Computed values

- bare Cu(111) slab, 1,3-dimethylimidazol-2-ylidene adsorbed, 0.88 nm² cell: r2SCAN+rVV10 change in the surface-normal dipole moment per cell on adsorption, positive if its positive end is on the vacuum side 1.00 e Å, work function change ΔΦ on adsorption -2.05 eV, zero-point energy (ZPE) contribution to the adsorption energy 0.02 eV, entropy of adsorption in the harmonic approximation at 250 °C and 1 bar -174 J/(mol K)
- SiOCH, modeled as methylated amorphous SiO₂ with 2.8 Si-CH₃ and 1.4 OH per nm², butanethiol adsorbed, 1.45 nm² cell: r2SCAN+rVV10 (remark: one patch of a glass that a learned potential made; the slab may have a lower form) change in the surface-normal dipole moment per cell on adsorption, positive if its positive end is on the vacuum side 0.01 e Å, zero-point energy (ZPE) contribution to the adsorption energy 0.04 eV, entropy of adsorption in the harmonic approximation at 250 °C and 1 bar -168 J/(mol K)
- amorphous Al₂O₃ with 7.2 OH/nm², trimethylaluminium adsorbed, 1.11 nm² cell: r2SCAN+rVV10 (remark: includes a surface proton's move; one patch of a glass that a learned potential made; the slab has a lower form) change in the surface-normal dipole moment per cell on adsorption, positive if its positive end is on the vacuum side -0.42 e Å, zero-point energy (ZPE) contribution to the adsorption energy 0.12 eV, entropy of adsorption in the harmonic approximation at 250 °C and 1 bar -200 J/(mol K)
- bare Mo(110) slab, FC6H4NH2 adsorbed, 1.12 nm² cell: r2SCAN+rVV10 change in the surface-normal dipole moment per cell on adsorption, positive if its positive end is on the vacuum side 0.53 e Å, work function change ΔΦ on adsorption -0.90 eV, zero-point energy (ZPE) contribution to the adsorption energy -0.08 eV, entropy of adsorption in the harmonic approximation at 250 °C and 1 bar -212 J/(mol K)